Calculations on an isolated Ag adatom at a close-packed step edge of Cu(100) with transition-state theory on r²SCAN+rVV10 (remark: this method missed its lab check on barriers) yield a per-path rate constant for hopping along the foot of the step at 25 °C of 1.1e+08 s⁻¹, a per-path rate constant for hopping along the foot of the step at 100 °C of 8.1e+08 s⁻¹, a per-path rate constant for hopping along the foot of the step at 250 °C of 8e+09 s⁻¹ and a per-path rate constant for hopping along the foot of the step at 400 °C of 2.8e+10 s⁻¹.
Calculations on the Mo monomer at an A step (square microfacet) on Rh(111) with transition-state theory on r²SCAN+rVV10 with PBEsol's prefactor (remark: this method missed its lab check on barriers; the adatom is metastable, as it's lower once it enters or rearranges the surface; the slab's magnetism may be an artefact) yield a per-path rate constant for hopping along the foot of the step at 25 °C of 0.035 s⁻¹, a per-path rate constant for hopping along the foot of the step at 100 °C of 23 s⁻¹, a per-path rate constant for hopping along the foot of the step at 250 °C of 39000 s⁻¹ and a per-path rate constant for hopping along the foot of the step at 400 °C of 2.4e+06 s⁻¹.
With transition-state theory on PBEsol, we obtain for a single adatom of Ru at a step of type A (square microfacet) on Ru(0001), its edge row having In in every third site (remark: the same calculation in r2SCAN+rVV10 missed its lab check on barriers; the adatom is metastable, as it's lower once it enters or rearranges the surface; the added element's arrangement is assumed) a per-path rate constant for hopping along the foot of the step at 25 °C of 6.6e-16 s⁻¹, a per-path rate constant for hopping along the foot of the step at 100 °C of 2.9e-10 s⁻¹, a per-path rate constant for hopping along the foot of the step at 250 °C of 0.00078 s⁻¹ and a per-path rate constant for hopping along the foot of the step at 400 °C of 2.9 s⁻¹.
With transition-state theory on r²SCAN+rVV10, we obtain for a single Ir adatom at an A step (with a square microfacet), with Ta in every second site of its edge, of Ir(111) (remark: this method missed its lab check on barriers; the added element's arrangement is assumed) a per-path rate constant for hopping along the foot of the step at 25 °C of 3.6e-11 s⁻¹, a per-path rate constant for hopping along the foot of the step at 100 °C of 1.6e-06 s⁻¹, a per-path rate constant for hopping along the foot of the step at 250 °C of 0.30 s⁻¹ and a per-path rate constant for hopping along the foot of the step at 400 °C of 250 s⁻¹.
With transition-state theory on PBEsol with r²SCAN+rVV10's prefactor, we obtain for an isolated Al adatom at a close-packed step edge of Mo(110) (remark: the same calculation in r2SCAN+rVV10 missed its lab check on barriers) a per-path rate constant for hopping along the foot of the step at 25 °C of 53000 s⁻¹, a per-path rate constant for hopping along the foot of the step at 100 °C of 2.1e+06 s⁻¹, a per-path rate constant for hopping along the foot of the step at 250 °C of 1.4e+08 s⁻¹ and a per-path rate constant for hopping along the foot of the step at 400 °C of 1.4e+09 s⁻¹.
With transition-state theory on RPBE with r²SCAN+rVV10's prefactor, we obtain for an isolated Mo adatom at a close-packed step edge of W(110) (remark: the same calculation in r2SCAN+rVV10 missed its lab check on barriers) a per-path rate constant for hopping along the foot of the step at 25 °C of 1.1 s⁻¹, a per-path rate constant for hopping along the foot of the step at 100 °C of 360 s⁻¹, a per-path rate constant for hopping along the foot of the step at 250 °C of 260000 s⁻¹ and a per-path rate constant for hopping along the foot of the step at 400 °C of 9.9e+06 s⁻¹.
Calculations on an adsorbed Al monomer at a type-B step (triangular microfacet) on Co(0001) with transition-state theory on r²SCAN+rVV10 with RPBE's prefactor (remark: this method missed its lab check on barriers) yield a per-path rate constant for hopping along the foot of the step at 25 °C of 2.6e+09 s⁻¹, a per-path rate constant for hopping along the foot of the step at 100 °C of 1.1e+10 s⁻¹, a per-path rate constant for hopping along the foot of the step at 250 °C of 5.7e+10 s⁻¹ and a per-path rate constant for hopping along the foot of the step at 400 °C of 1.4e+11 s⁻¹.
With transition-state theory on PBEsol, we obtain for one adsorbed Pt atom at an A-type step (square, {100}-like step face) on Pt(111) (remark: the same calculation in r2SCAN+rVV10 missed its lab check on barriers) a per-path rate constant for hopping along the foot of the step at 25 °C of 0.0016 s⁻¹, a per-path rate constant for hopping along the foot of the step at 100 °C of 1.9 s⁻¹, a per-path rate constant for hopping along the foot of the step at 250 °C of 6300 s⁻¹ and a per-path rate constant for hopping along the foot of the step at 400 °C of 560000 s⁻¹.